Computed values

Within DFT-LDA, the lanthanum lutetium tungsten oxide LaLuW3O12 (Cc) (remark: doubtful: it includes the strain energy of another functional's geometry) is found to have a mixing enthalpy with respect to C2/c La2W3O12 and C2/c Lu2W3O12 of 10.23 meV atom⁻¹.